formula, functional, remark, "ΔG_ads (harmonic approximation, 200 °C, 10 Pa) [eV]", "ΔG_ads (harmonic approximation, 300 °C, 10 Pa) [eV]", "ΔG_ads (harmonic approximation, 400 °C, 10 Pa) [eV]"
CH₂CCH₂/Mo(321), r2SCAN+rVV10//rev-vdW-DF2, the same calculation in rev-vdW-DF2 missed its lab check on binding energies, -2.13, -1.85, -1.58